DFT results

Q: What does GFN1-xTB (tight binding) give for a neutral Se vacancy (site 4 of 4) in TaNbW2Se8 in Pmm2 (24-atom cell)?
A: The density of states within about 0.4 eV of the Fermi level is 0.542 states/eV per atom.

Task: estimate the DFT (r2SCAN) result for the Mg_Ti defect in FeB-type TiSi (x_Mg = 25%).
Answer: density of states within about 0.4 eV of the Fermi level 0.503 states/eV per atom

Q: What does DFT-PBE give for NiSbSe4 in P2/m?
A: The density of states within about 0.4 eV of the Fermi level is 0.475 states/eV per atom.

Task: estimate the r2SCAN+D3(BJ) result for the neutral V_Se defect in Cu2SeTe in Pmm2, No. 25 (32-atom supercell).
Answer: density of states within about 0.4 eV of the Fermi level 0.453 states/eV per atom

Task: estimate the DFT (LDA) result for ZrWC2 (zirconium tungsten carbide) in R-3m, No. 166.
Answer: density of states within about 0.4 eV of the Fermi level 0.295 states/eV per atom

Q: What does DFT (LDA) give for rutile-type CrO2?
A: The density of states within about 0.4 eV of the Fermi level is 0.343 states/eV per atom, the spin polarisation near the Fermi level is 99.05 % and the largest spin moment on one atom is 2.213 μB.

Task: estimate the vdW-DF-cx result for O substituting for N in a sheet of Y2BNBr2 (1 in 4).
Answer: density of states within about 0.4 eV of the Fermi level 0.262 states/eV per atom

Q: What does r2SCAN+SOC give for In2Ga2AsSb3 in R3m, No. 160?
A: The density of states within about 0.4 eV of the Fermi level is 0.057 states/eV per atom.

Q: What does r2SCAN+D3(BJ) give for the neutral V_Se defect in HfSeTe in P3m1, No. 156 (27-atom supercell)?
A: The density of states within about 0.4 eV of the Fermi level is 0.385 states/eV per atom.

Q: What does DFT-PBE give for the neutral Pd_S defect in PdS2 (palladium sulfide) in Pbca, No. 61 (24-atom supercell) (remark: doubtful: the average over energy may be far from the value at the Fermi level itself, and can even change the other way)?
A: The density of states within about 0.4 eV of the Fermi level is 0.277 states/eV per atom.

Task: estimate the rSCAN result for a neutral Ir vacancy in LaIrSi3 in I4mm (25-atom cell).
Answer: density of states within about 0.4 eV of the Fermi level 0.322 states/eV per atom

Task: estimate the DFT (LDA) result for a two-dimensional crystal of HfTiTe4 (hafnium titanium telluride).
Answer: density of states within about 0.4 eV of the Fermi level 0.389 states/eV per atom

Task: estimate the DFT-PBE result for TiMo2CrB4 (titanium molybdenum chromium boride) in Amm2, No. 38.
Answer: density of states within about 0.4 eV of the Fermi level 0.517 states/eV per atom, spin polarisation near the Fermi level 9.66 % and largest spin moment on one atom 0.418 μB

Task: estimate the DFT (LDA) result for the neutral H_i defect in HfZrSe2Te2 in P3m1, No. 156 (24-atom supercell).
Answer: density of states within about 0.4 eV of the Fermi level 0.282 states/eV per atom

Task: estimate the optB86b-vdW result for rock-salt GeC in Fm-3m, No. 225.
Answer: density of states within about 0.4 eV of the Fermi level 0.353 states/eV per atom

Task: estimate the DFT (LDA) result for the Fe_Mo defect (site 2 of 3) in ZrMo3Te8 (zirconium molybdenum telluride) in Pm, No. 6 (sublattice concentration 1/6).
Answer: density of states within about 0.4 eV of the Fermi level 0.660 states/eV per atom, net spin moment of the cell 0.000 μB and largest spin moment on one atom 0.000 μB

Q: What does DFT (LDA) give for the In_Si defect (site 1 of 8) in Si8C7Ge in Pm, No. 6 (sublattice concentration 1/16)?
A: The density of states within about 0.4 eV of the Fermi level is 0.016 states/eV per atom.

Q: What does BLYP give for ZrMoWN3 in Cmc21?
A: The density of states within about 0.4 eV of the Fermi level is 0.303 states/eV per atom.

Task: estimate the revPBE result for the Ge_Al defect (next to 4 Cu and 4 Ir) in intermetallic IrCoCu2Al4 in P4mm, No. 99 (x_Ge = 25%).
Answer: density of states within about 0.4 eV of the Fermi level 0.408 states/eV per atom, spin polarisation near the Fermi level 2.18 %, net spin moment of the cell 0.330 μB and largest spin moment on one atom 0.431 μB

Task: estimate the DFT-PBE result for a neutral Ti vacancy in C54 TiSi2 in Fddd (36-atom cell).
Answer: density of states within about 0.4 eV of the Fermi level 0.426 states/eV per atom

Task: estimate the DFT-PBEsol result for the neutral V_C defect in ZrTiHf2C2N2 in P4/mmm, No. 123 (32-atom supercell).
Answer: density of states within about 0.4 eV of the Fermi level 0.287 states/eV per atom

Task: estimate the DFT (r2SCAN) result for Bi substituting for Sb in FeSb3 in Im-3 (1 in 24).
Answer: density of states within about 0.4 eV of the Fermi level 0.475 states/eV per atom, spin polarisation near the Fermi level -80.58 %, net spin moment of the cell 7.981 μB and largest spin moment on one atom 1.240 μB

Q: What does MS2 give for Li4Rh2HgSi in R3m?
A: The density of states within about 0.4 eV of the Fermi level is 0.382 states/eV per atom.

Task: estimate the DFT-PBEsol result for the neutral V_Pd defect in intermetallic LiPdGa2 in Fm-3m, No. 225 (32-atom supercell).
Answer: density of states within about 0.4 eV of the Fermi level 0.264 states/eV per atom

Q: What does DFT-PBE give for VCo2NiSi2 in Pmn21?
A: The density of states within about 0.4 eV of the Fermi level is 0.990 states/eV per atom.

Q: What does DFT-PBE give for a neutral Ni-on-Al antisite (site 2 of 2) in Ni3Al4 in P-1 (35-atom cell)?
A: The density of states within about 0.4 eV of the Fermi level is 0.558 states/eV per atom.

Q: What does vdW-DF give for WZrS4 (tungsten zirconium sulfide) in P-6m2, No. 187?
A: The density of states within about 0.4 eV of the Fermi level is 0.176 states/eV per atom.

Task: estimate the DFT-PBE result for WMo3 in R-3m.
Answer: density of states within about 0.4 eV of the Fermi level 0.597 states/eV per atom

Q: What does DFT-PBEsol give for the neutral V_Al defect (site 3 of 3) in In3Al3N4As2 in P3m1, No. 156 (36-atom supercell)?
A: The density of states within about 0.4 eV of the Fermi level is 0.113 states/eV per atom.

Q: What does DFT-PBEsol give for the neutral O_i defect in CaGa2GeTe in P6_3mc, No. 186 (30-atom supercell)?
A: The density of states within about 0.4 eV of the Fermi level is 0.115 states/eV per atom.

Task: estimate the LAK result for the As_Sb defect (4-fold site) in Ir3Ge7-type Mo3Sb7 (x_As = 7.14%) (remark: doubtful).
Answer: density of states within about 0.4 eV of the Fermi level 0.673 states/eV per atom

Q: What does DFT (r2SCAN) give for a neutral Te vacancy (site 1 of 4) in Sb2Te3 in Immm (30-atom cell)?
A: The density of states within about 0.4 eV of the Fermi level is 0.489 states/eV per atom.